Simulation summary

Formula & System & Method & Remark & Result \\
\hline
5-fold site on the ScF$_{3}$(100) surface & reaction Sc* + 3 F* + THF(g) → Sc vacancy + ScF3(THF)(g) at a top Sc atom (originally bonded to 5 F), cell area 1.62 nm² & rev-vdW-DF2//r2SCAN+rVV10 & not checked against measurements; includes a rearrangement of the surface; the vacancy's form may be peculiar to r2SCAN+rVV10 & overall reaction energy per atom removed 3.62 eV \\
In-Ga-Zn oxide (amorphous, 3:1:1 metal atomic ratio) & Ga atom (bonded to 4 O; 3.51 Å from the defect) at interstitial H (charge -1; as H on metal; nearest metals In at 1.8 Å, In at 1.9 Å, In at 3.1 Å, In at 3.3 Å and Ga at 3.4 Å) & LAK on r2SCAN geometries & such values missed their lab check; a learned potential made the glass; usually not the lowest form at this charge & ⁷¹Ga quadrupole coupling constant (C_Q) 13.6 MHz \\